First-principles data

| crystal | system | method | remark | result |
|---|---|---|---|---|
| α-cristobalite SiO2(101) surface with a single-silanol density of 4.9 nm⁻² | reaction O-Ga(NMe2)2* + H → O-Ga(NMe2)(NMeCH2)* + H2 (hydrogen abstraction by a radical; following O-H* + Ga(NMe2)3 → O-Ga(NMe2)2* + HNMe2; the grafted Ga is bonded to one O and one OH of the surface), 1.63 nm² cell | r²SCAN+rVV10 | not checked against measurements | pre-reaction adsorption energy, negative when bound -0.07 eV; ΔE_rxn from the separated reactants to the separated products -0.68 eV; reaction energy ΔE, separated reactants → separated products, at the most favorable site found -0.79 eV; product-complex energy relative to the separated reactants (products adsorbed, not yet desorbed) -0.59 eV |
| hydroxylated bixbyite In2O3(111) with 3.4 bridging OH/nm² | reaction O-H* + Ti(NMe2)4 → O-Ti(NMe2)3* + HNMe2 (first ligand exchange), 1.78 nm² cell | RPBE//r²SCAN+rVV10 | not checked against measurements | pre-reaction adsorption energy, negative when bound 1.46 eV; reaction energy ΔE, separated reactants → separated products, at the most favorable site found -0.15 eV |
| hydroxylated β-Ga2O3(010) with 5.8 terminal and 5.8 bridging OH/nm² | reaction OH* + H2S → SH* + H2O (surface group's replacement), 1.37 nm² cell | ωB97M-V//r²SCAN+rVV10 | not checked against measurements | pre-reaction adsorption energy, negative when bound -0.52 eV; ΔE_rxn from the separated reactants to the separated products -0.18 eV; product-complex energy relative to the separated reactants (products adsorbed, not yet desorbed) -0.65 eV; desorption energy of the gaseous product 0.47 eV |
| clean GaAs(110) surface | reaction Ga(C2H5)3(g) → Ga(C2H5)2* + C2H5* (dissociative adsorption; Ga(C2H5)2 goes to the As atom and C2H5 to the Ga atom) at two top atoms that face each other across a trough (bare Ga and bare As), 1.35 nm² cell | rev-vdW-DF2//r²SCAN+rVV10 | not checked against measurements | pre-reaction adsorption energy, negative when bound -1.06 eV; overall reaction energy, from the separated reactants to the product -1.21 eV |
| clean Si(111) 2×2 surface with Si adatoms | reaction Si(SiH3)4(g) → Si(SiH3)3* + SiH3* (dissociative adsorption; Si(SiH3)3 goes to the Si adatom and SiH3 to the Si rest atom) at an adatom and the nearest rest atom (bare Si and bare Si), 1.54 nm² cell | HSE06-D3(BJ)//r²SCAN+rVV10 | not checked against measurements | pre-reaction adsorption energy, negative when bound -0.91 eV; overall reaction energy, from the separated reactants to the product -2.85 eV |
| β-Si3N4(0001) (NH2: 6.0/nm², NH: 6.0/nm²) | reaction N-SiH(NH2)2* + NH3 → N-Si(NH2)3* + H2 (co-reactant's ligand exchange; following N-H* + SiH2Cl2 → N-SiH2Cl* + HCl and then N-SiH2Cl* + NH3 → N-SiH2(NH2)* + HCl and then N-SiH2(NH2)* + NH3 → N-SiH(NH2)2* + H2; the grafted Si is bonded to one NH of the surface), 1.50 nm² cell | HSE06-D3(BJ)//r²SCAN+rVV10 with a CCSD(T) cluster correction | not checked against measurements | reactant E_ad (negative for exothermic adsorption) -0.36 eV; ΔE_rxn (separated reactants → separated products) -0.48 eV; reaction energy ΔE from non-interacting reactants to adsorbed products, desorption not included -0.56 eV; desorption energy of the gas-phase product 0.08 eV |
| hydroxylated MgO(111) with 13.1 bridging OH groups nm⁻² | reaction O-Mg(C5H5)* + O3 → O-Mg(C5H5O3)* (oxidant's insertion; following O-H* + MgCp2 → O-Mg(C5H5)* + CpH; the grafted Mg is bonded to one O and two OH of the surface), 0.91 nm² cell | RPBE//r²SCAN+rVV10 | not checked against measurements; an electron probably moves on adsorption; its electronic state is in doubt; the surface has already gained unpaired spins | pre-reaction adsorption energy, negative when bound -0.25 eV |
| Ge(111) surface with each topmost Ge atom bonded to one H atom | etch step (*Ge)SiHCl2 + HCl(g) → *GeH + SiHCl3(g) (HCl breaking the last Si-Ge back bond), 1.25 nm² cell | HSE06-D3(BJ)//r²SCAN+rVV10 | not checked against measurements | initial-state adsorption energy E_ad (negative for binding) -0.24 eV; ΔE (separated reactants → separated products) -0.20 eV; adsorbed product complex energy with respect to the isolated reactants -0.60 eV; desorption energy of the gas-phase product 0.40 eV |
| otherwise clean AlSb(110) | reaction PH3(g) + CH3* → PH2* + CH4(g) (exchange with a surface group; the molecule's H atom bonds to the surface group's C atom, and the rest of the molecule stays on the surface) at a surface Al atom, a neighbouring Sb bears H, 1.61 nm² cell | r²SCAN+rVV10 | not checked against measurements | pre-reaction adsorption energy, negative when bound -1.08 eV; ΔE_rxn from the separated reactants to the separated products -0.37 eV; product-complex energy relative to the separated reactants (products adsorbed, not yet desorbed) -0.60 eV; desorption energy of the gaseous product 0.23 eV |
| five-coordinate site of GaF3(01-12) | ligand transfer F* + Hhfac → hfac* + HF, which hands hfac to a top Ga atom (originally bonded to 5 F), 2.01 nm² cell | r²SCAN+rVV10 | not checked against measurements | binding energy of the reactant on the surface before reaction (negative if bound) -1.72 eV; ΔE_rxn (separated reactants → separated products) -1.08 eV; final-state energy before desorption, relative to the separated reactants -1.25 eV; product desorption energy 0.17 eV |
| TiN(111) capped by a complete NH layer occupying the next N layer's sites | reaction N-H* + Zr(NMe2)4 → N-Zr(NMe2)3* + HNMe2 (first ligand exchange), 0.93 nm² cell | rev-vdW-DF2//r²SCAN+rVV10 | not checked against measurements | pre-reaction adsorption energy, negative when bound -0.83 eV; ΔE_rxn from the separated reactants to the separated products -0.89 eV; reaction energy ΔE, separated reactants → separated products, at the most favorable site found -1.27 eV; product-complex energy relative to the separated reactants (products adsorbed, not yet desorbed) -0.88 eV; desorption energy of the gaseous product -0.01 eV |
| unpassivated AlN(10-10) surface | etch step *AlCl + HCl(g) → *AlCl-Cl + H (on 1 N), where Cl is shared with Al (HCl splitting its H-Cl bond; once the site has reacted with 1 HCl), 0.93 nm² cell | HSE06-D3(BJ)//r²SCAN+rVV10 | not checked against measurements | initial-state adsorption energy E_ad (negative for binding) -0.96 eV |